Simulation summary

When a (100) thin film of Ta2NbAl2 (thickness t ≈ 14 Å (ordered-cell indices), Ga substitution at the outermost Al sites) is calculated with r²SCAN, the density of states N(E) averaged over approximately EF ± 0.2 eV is 0.569 states/eV per atom.
When the (100) surface of GdCuGa3 (space group I4mm) (8.2 Å film) is calculated with PBEsol+U, the density of states N(E) averaged over approximately EF ± 0.2 eV is 0.525 states/eV per atom, the spin polarisation in the vicinity of the Fermi level is -9.96 % and the largest atomic spin magnetic moment is 6.955 μ_B.